First-principles data

[PBEsol] α-cristobalite SiO2(101) with 4.9 single silanols per nm², band of the C-C stretch of CH bonded to two C and Mg (the lower in wavenumber of 2 such; one mode per cell) at the reacting site after the step O-SiMe3* + MgCp2 → O-Mg(C5H5)* + Si(C5H5)Me3 (earlier: SiMe3(NMe2) binds at O-H and loses NMe2 as HNMe2), 1.6 nm² cell (remark: such values missed their lab check in r2SCAN+rVV10; the product may have lower forms): harmonic wavenumber = 1125 cm-1
[ωB97M-V/SMD//B3LYP-D4] fourth transition state for breaking the Si-O bond of Si(OH)2F-OSi(OH)3 by water in aqueous solution, with Si(OH)2F-OSi(OH)3 as a cluster model of SiO2, 2 further explicit waters, in pure water, associative path; at this point: Si-O breaks: Si-O Wiberg bond order (bond to the leaving group) = 0.22, intrinsic atomic orbital charge on the central Si = 1.96 e, intrinsic atomic orbital charge on the leaving O = -0.88 e
[PBEsol on HSE06 geometries] MgO, Ni replacing Mg (Ni(Mg)), charge -1, spin 1/2, about D2h symmetry, nucleus: Mg with 6 O at 2.05 to 2.11 Å, 4.2 Å from the atom with the most spin, mean of 2 alike (remark: not a gapped ground state in this method; the isotropic part lacks core polarization): isotropic ²⁵Mg hyperfine coupling a = -2.42 MHz, axial ²⁵Mg hyperfine coupling b (A∥ = a + 2b) = -0.20 MHz
[r2SCAN] H-occupied O vacancy in amorphous In-Sc oxide with In:Sc = 5:1, defect charge 0, H lying 2.48 Å from the closest O and bound to In at 1.86 and 2.18 Å and to Sc at 2.46 Å (remark: a learned potential made the glass): Bader charge of H = -0.48 e
[DD-PBE0 on HSE06 geometries] bixbyite In2O3 in Ia-3, C on O's site next to Sn on In's site, charge 0, spin 1/2, on the In site with 6 O at a mean 2.18 Å, about C1 symmetry: net spin on all the C atoms = 0.71 electrons, net spin on all the In atoms = 0.07 electrons, net spin on all the O atoms = 0.22 electrons, net spin on all the Sn atoms = 0.00 electrons
[r2SCAN+rVV10] hydroxylated monoclinic HfO2(-111), with 2.3 terminal OH and 2.3 bridging OH per nm², band of the bend of OH bonded to two Hf (the lower in wavenumber of 2 such; one mode per cell) at the reacting site after the step O-H* + ZrCl4 → O-ZrCl3* + HCl, 1.3 nm² cell (remark: not checked against measurements; the product may have lower forms): infrared intensity (per cell, field normal to the surface) = 17 km/mol
[r2SCAN] Ga-Zn-O in the amorphous phase (Ga:Zn at. ratio 5:1), O atom (bonded to 3 Ga; 3.99 Å from the defect) at an O vacancy (charge 0; the missing O was bonded to 3 Ga; nearest metals Ga at 1.3 Å, Ga at 1.4 Å, Ga at 3.0 Å, Ga at 3.2 Å and Ga at 3.5 Å) (remark: such values missed their lab check; a learned potential made the glass; includes a lasting rearrangement of the glass): quadrupole coupling C_Q of ¹⁷O = 6.02 MHz, field-gradient asymmetry η = 0.77
[r2SCAN molecular dynamics] restructured form of amorphous Al2O3 with F, recoil ejection of Al from the surface, single MD trajectory, 20.64 eV outward normal recoil of Al (3 Al-O, 1 Al-F surface bonds, depth 2.74 Å below the top atom), cell area 1.11 nm², 0 K (remark: a learned potential made the glass): rise of the Al (at 40.81 fs) = 3.57 Å, rise of the Al (at 48.31 fs) = 4.01 Å, rise of the Al (at 57.94 fs) = 4.55 Å, rise of the Al (at 68.18 fs) = 5.09 Å
[r2SCAN] amorphous In-Zn oxide (In:Zn = 1:2), O atom (neighbours Zn at 1.91 Å (which has 4 O), Zn at 2.00 Å (4 O), In at 2.15 Å (5 O), In at 2.27 Å (4 O); 2.49 Å from the defect) at an O vacancy with one H 3.9 Å away (charge 0; as H on metal; the missing O was bonded to 1 In and 3 Zn; the metals nearest to the vacant site are In at 1.9 Å, Zn at 1.9 Å, In at 2.4 Å, In at 2.6 Å and Zn at 3.2 Å) (remark: not checked against measurements; a learned potential made the glass; it may ionize in a larger cell; this form is never the stable one in HSE06): isotropic ¹⁷O hyperfine coupling = -63.3 MHz, principal ¹⁷O hyperfine value (smallest in size) = -49.8 MHz, principal ¹⁷O hyperfine value (middle in size) = -50.1 MHz, principal ¹⁷O hyperfine value (largest in size) = -90.1 MHz
[ωB97M-V//ωB97X-D3(BJ)] gas-phase dissociation ScPhCl2⁺ (rearranged) → ScCl2⁺ + Ph (remark: not checked against measurements): dissociation energy at 0 K = 2.53 eV
[rev-vdW-DF2] reaction RuCp2* → Ru(Cp)* + (Cp)* on Ru(10-15) precovered with 11.8 H per nm², lateral cell area: 1.69 nm² (remark: this method missed its lab check on clean surfaces' barriers; it binds differently on the clean surface): energy of the transition state less that on the clean surface, both relative to the gas = 1.19 eV
[r2SCAN ΔSCF on r2SCAN+rVV10 geometries] hydroxyl-covered wurtzite-type ZnO(0001) bearing 5.6 bridge-bonded OH groups per square nanometer, C atom (in C3H9O3Sn; bonded to 3 H and O; one of 3 alike) of the adsorbed product of the step O-H* + Sn(OMe)4 → O-Sn(OMe)3* + MeOH, adsorbate coverage of 0.92 per nm² (remark: not checked against measurements; the slab has an unscreened polarization field; the product may have lower forms): core-level C 1s binding-energy shift (relative to C bonded to 3 H and O in gaseous Sn(OMe)4) = -2.58 eV, initial-state part of the C 1s shift (relative to C bonded to 3 H and O in gaseous Sn(OMe)4) = -1.26 eV, final-state (screening) part of the C 1s shift (relative to C bonded to 3 H and O in gaseous Sn(OMe)4) = -1.32 eV